Calculations on Zn on Ga's site in InGaZnO4 (P2/m) (with its cations ordered, net spin 2 μB at charge +1 and 1 μB at charge 0, in a metastable form at charge +1) with DD-r²SCAN (remark: from an extrapolated curve; such values missed their lab check) yield a Franck–Condon relaxation energy in charge state +1 after a vertical transition from charge state 0 of 0.81 eV and a Huang–Rhys factor S for relaxation in charge state +1 from the geometry of charge state 0 of 26.

Calculations on tricarbonyl(1,3-cyclohexadiene)ruthenium adsorbed on Si(100)-(2×1), with one H on each dimer atom (coverage 0.85 per nm², intact) with r²SCAN+rVV10 (remark: not checked against measurements) yield an adsorption energy E_ads (negative = exothermic) of -0.48 eV.

With HSE06 on r²SCAN geometries, we obtain for an In atom (bonded to 6 O at 2.12 to 2.26 Å) in amorphous InZnO_x (In/Zn = 1/3) (defect-free, quenched sample 4) (remark: such values missed their lab check, which had only other elements; a learned potential made the glass) a quadrupole coupling constant C_Q of ¹¹⁵In of 170 MHz.

With B2GP-PLYP-D3(BJ)//ωB97X-D3(BJ), we obtain for the gas-phase dissociative electron attachment e⁻ + SnH2(tBu) → SnH(tBu)⁻ + H (remark: not checked against measurements) a thermodynamic threshold (T = 0 K) of 0.88 eV.

Calculations on Cl bound to the Si vacancy in NiSi (#62) with PBEsol on rescaled r²SCAN geometries (remark: not checked against measurements; the small cell strains the interstitial, raising its energy) yield a base-10 logarithm of the number of vacancies per host atom needed to bind half of the chlorine atoms at 100 °C of -55.2, a base-10 logarithm of the number of vacancies per host atom needed to bind half of the chlorine atoms at 400 °C of -30.6 and a base-10 logarithm of the number of vacancies per host atom needed to bind half of the chlorine atoms at 800 °C of -19.2.

Calculations on the coherent (111) twin boundary in TiAl (#123) (under 2% tensile biaxial strain in the plane) with DFT-r2SCAN (remark: rough) yield a normal displacement across the fault (positive for expansion) of -0.02 Å.

Calculations on an O atom (in C13H17HfO; bonded to C and Hf; accepting an H bond from N) of the adsorbed product of the step N-H* + Hf(MeCp)2Me(OMe) → N-Hf(MeCp)2(OMe)* + CH4 on β-Si3N4 (0001) facet functionalized with NH2 at 6.0/nm² and NH at 6.0/nm² (coverage 0.67 per nm²) with r²SCAN+rVV10 (remark: the product may have lower forms) yield a bond distance R(O–C) of 1.40 Å, a bond distance R(O–Hf) of 1.96 Å, a H···A contact length of the accepted hydrogen bond (D = N) of 2.22 Å and a vertical offset Δz from the highest non-H atom of the pre-adsorption surface of 2.2 Å.

With scalar-relativistic r²SCAN, we obtain for an isolated Be⁰–Ni⁰ atom pair (lowest electronic state found) an energy of the second-lowest electron configuration found relative to the lowest at r = 1.5 Å of 0.88 eV and an energy of the second-lowest electron configuration found relative to the lowest at r = 1.6 Å of 0.49 eV.

Calculations on the Σ3 (552)/(112) [1-10] asymmetric tilt grain boundary in iridium, fcc phase with r²SCAN + Landauer transport (remark: this method missed its lab check) yield a RA product of 0.237 fΩ m², a mean electron reflectance with the (552) grain as the incident side of 31.7 %, a mean electron reflectance with the (112) grain as the incident side of 32.3 % and a Landauer conductance per unit area of 1.352 ×10¹⁵ S/m².

With ωB97M-V//ωB97X-D3(BJ), we obtain for gaseous Rh(hfac)(C2H4) (name: (ethylene)(hexafluoroacetylacetonato)rhodium) a ΔE_elec(triplet − singlet) of 0.32 eV.

With r²SCAN-D4//PBE0-D3(BJ), we obtain for the gas-phase reaction BMe2(NEt2) → BHMe2 + EtN=CHMe (remark: not checked against measurements) an enthalpy change of the reaction at 298 K of 205.8 kJ/mol.

Calculations on the aqueous cleavage of the Si-Si bond of Si(SiH3)F2-SiH3 (a cluster model of silicon) by two HF (3 further explicit waters, etchant at 1 mol/L, its parts already together, an alternative to the lowest path found, associative path) with PBE0-D3(BJ)/SMD//B3LYP-D4 (remark: this method missed its lab check; the vibrations don't confirm a saddle) yield a Δ‡G at 25 °C (greatest increase from the reactants or any preceding local minimum) of 94.7 kJ/mol.